Compound  Space group  System  Functional  Result
Mg₅ZnO₆  P3̄m1  Hg replacing Zn (HgZn), on 1 of 4 sublattice sites  r²SCAN  lattice constant a 3.001 Å; lattice constant c 14.74 Å; mean distance from the doped site to its 6 nearest neighbours 2.292 Å; change in volume per atom 2.349 %
Pd₂BiTe₃  P3̄m1  Se replacing Te (SeTe), on 1 of 18 sublattice sites  r²SCAN  lattice constant a 8.148 Å; lattice constant c 5.316 Å; mean distance from the doped site to its 3 nearest neighbours 2.629 Å; change in volume per atom -0.708 %
Ga₃AlP₄  I2₁2₁2₁  Pb replacing Al (PbAl), on 1 of 4 sublattice sites  r²SCAN  lattice constant a 5.508 Å; lattice constant b 5.508 Å; lattice constant c 22.02 Å; mean distance from the doped site to its 4 nearest neighbours 2.651 Å; change in volume per atom 2.641 %
Hf₅SnSb₂  I4/mcm  -  r²SCAN  lattice constant a 11.02 Å; lattice constant c 5.667 Å; density 12.11 g/cm³; mean distance to the nearest neighbour 2.897 Å; shortest distance between two atoms 2.833 Å
ZnSiO3  R3m  N substituting for O (site 1 of 3), 8.33% N  HSE06  lattice constant a 3.131 Å; lattice constant c 16.68 Å; mean distance from the doped site to its 3 nearest neighbours 1.818 Å; change in volume per atom 0.433 %
NbW₆Mo  Cmmm  Hf replacing W (HfW) (site 2 of 3), on 1 of 24 sublattice sites  r²SCAN  lattice constant a 6.371 Å; lattice constant b 9.036 Å; lattice constant c 4.503 Å; mean distance from the doped site to its 8 nearest neighbours 2.802 Å; change in volume per atom 0.737 %
D022 TaPd₃  -  As replacing Ta (AsTa), on 1 of 9 sublattice sites  r²SCAN  lattice constant a 3.901 Å; lattice constant c 7.984 Å; mean distance from the doped site to its 12 nearest neighbours 2.804 Å; change in volume per atom 0.055 %
Li₄Mg₂SiGe  Cmm2  P replacing Si (PSi), on 1 of 4 sublattice sites  r²SCAN  lattice constant a 8.994 Å; lattice constant b 8.993 Å; lattice constant c 6.362 Å; mean distance from the doped site to its 14 nearest neighbours 2.982 Å; change in volume per atom -0.375 %
YSeO₃F  P2₁/m  -  r²SCAN  lattice constant a 4.387 Å; lattice constant b 7.012 Å; lattice constant c 6.562 Å; β of the conventional cell 95.67 °
CsNa₂As  Pmmn  Cd replacing Na (CdNa), on 1 of 16 sublattice sites  r²SCAN  lattice constant a 5.070 Å; lattice constant c 7.670 Å; mean distance from the doped site to its 6 nearest neighbours 3.022 Å; change in volume per atom -0.252 %
Ge₃AsP₂  C2/m  In replacing Ge (InGe) (next to 1 Ge and 3 P), on 1 of 18 sublattice sites  r²SCAN+D3(BJ)  lattice constant a 15.64 Å; lattice constant b 3.701 Å; lattice constant c 9.504 Å; mean distance from the doped site to its 4 nearest neighbours 2.550 Å; change in volume per atom -0.906 %
Cd₅HgSe₆  P31m  Zn replacing Cd (ZnCd) (site 2 of 2), on 1 of 15 sublattice sites  GGA-PBEsol  lattice constant a 7.438 Å; lattice constant c 7.019 Å; mean distance from the doped site to its 4 nearest neighbours 2.470 Å; change in volume per atom -1.257 %
NiO2F  C2221  -  GGA-PBEsol  lattice constant a 5.231 Å; lattice constant b 6.115 Å; lattice constant c 4.681 Å; density 4.865 g/cm³; mean distance to the nearest neighbour 1.596 Å; shortest distance between two atoms 1.320 Å
NbWSe₂Te₂  Cm  -  r²SCAN+rVV10  lattice constant a 27.81 Å; lattice constant b 3.491 Å; lattice constant c 6.040 Å; β of the conventional cell 101.6 °
zinc aluminate spinel  Fd3̄m  Be replacing Zn (BeZn), on 1 of 8 sublattice sites  r²SCAN  lattice constant a 8.035 Å; mean distance from the doped site to its 4 nearest neighbours 1.767 Å; change in volume per atom -1.693 %
magnesium tetraboride  Pnma  Lu replacing Mg (LuMg), on 1 of 8 sublattice sites  r²SCAN  lattice constant a 5.398 Å; lattice constant b 4.383 Å; lattice constant c 7.566 Å; mean distance from the doped site to its 5 nearest neighbours 2.525 Å; change in volume per atom 0.752 %
ZrWN₂  P6̄  Hf replacing Zr (HfZr) (3-fold site), x_Hf = 11.1%  r²SCAN  lattice constant a 5.269 Å; lattice constant c 5.862 Å; mean distance from the doped site to its 3 nearest neighbours 2.105 Å; change in volume per atom -0.182 %
Ba2PtCuZn6  R-3m  Li substituting for Zn, 1 in 18  r²SCAN  lattice constant a 6.622 Å; lattice constant c 17.24 Å; mean distance from the doped site to its 6 nearest neighbours 2.782 Å; change in volume per atom 0.402 %
YPd₂Sb  P6₃/mmc  -  r²SCAN  lattice constant a 4.530 Å; lattice constant c 9.096 Å
Y₅Ru₂Ga  Fmmm  Ge replacing Ga (GeGa), on 1 of 4 sublattice sites  r²SCAN  lattice constant a 10.73 Å; lattice constant b 10.73 Å; lattice constant c 13.55 Å; mean distance from the doped site to its 10 nearest neighbours 3.239 Å; change in volume per atom -0.212 %
Nb₂MoAl₉  C2/m  Zn replacing Al (ZnAl) (site 5 of 5), on 1 of 27 sublattice sites  r²SCAN  lattice constant a 9.289 Å; lattice constant b 3.854 Å; lattice constant c 11.35 Å; mean distance from the doped site to its 12 nearest neighbours 2.811 Å; change in volume per atom -0.240 %
MgC2  P42/mnm  Te substituting for Mg, 25% Te  r²SCAN  lattice constant a 4.100 Å; lattice constant c 5.102 Å; change in volume per atom 12.69 %
fergusonite yttrium niobate  C2/c  La replacing Y (LaY), on 1 of 8 sublattice sites  r²SCAN  lattice constant a 7.128 Å; lattice constant b 11.06 Å; lattice constant c 5.113 Å; mean distance from the doped site to its 8 nearest neighbours 2.462 Å; change in volume per atom 1.682 %
MgTi₂O₄  R3m  -  r²SCAN  lattice constant a 5.872 Å; lattice constant c 15.12 Å
Ta₃GeSi₅  C2  -  r²SCAN  lattice constant a 4.810 Å; lattice constant b 8.346 Å; lattice constant c 6.587 Å; density 9.493 g/cm³; mean distance to the nearest neighbour 2.566 Å; β of the conventional cell 90.10 °
La₂PtPd₅  Pbam  -  GGA-PBEsol  lattice constant a 5.876 Å; lattice constant b 11.75 Å; lattice constant c 4.156 Å
Nb₂CoAl₃  P6₃/mmc  -  r²SCAN  lattice constant a 5.119 Å; lattice constant c 7.751 Å; density 6.149 g/cm³; mean distance to the nearest neighbour 2.557 Å; mean distance from Co to its 6 nearest neighbours 2.436 Å
HfPd₂Te₆  P3̄m1  Sn replacing Pd (SnPd), on 1 of 8 sublattice sites  r²SCAN+D3(BJ)  lattice constant a 4.022 Å; lattice constant c 17.72 Å; mean distance from the doped site to its 6 nearest neighbours 2.902 Å; change in volume per atom 2.284 %
silver arsenate  P4̄3n  Al replacing As (AlAs), on 1 of 4 sublattice sites  r²SCAN  lattice constant a 6.083 Å; mean distance from the doped site to its 4 nearest neighbours 1.772 Å; change in volume per atom -2.741 %
Ru₃Rh₂Co₅  P3m1  Au replacing Co (AuCo) (site 3 of 5), x_Au = 20%  r²SCAN  lattice constant a 2.665 Å; lattice constant c 21.31 Å; mean distance from the doped site to its 12 nearest neighbours 2.795 Å; change in volume per atom 6.114 %
orthorhombic Cu₃AsS₄  -  Ni replacing Cu (NiCu) (site 1 of 2), on 1 of 12 sublattice sites  r²SCAN  lattice constant a 7.370 Å; lattice constant b 6.379 Å; lattice constant c 6.127 Å; mean distance from the doped site to its 4 nearest neighbours 2.185 Å; change in volume per atom -0.497 %
MgGa₂SnN₄  I4̄2m  Pb replacing Sn (PbSn), on 1 of 4 sublattice sites  r²SCAN  lattice constant a 4.657 Å; lattice constant c 9.391 Å; mean distance from the doped site to its 4 nearest neighbours 2.164 Å; change in volume per atom 1.016 %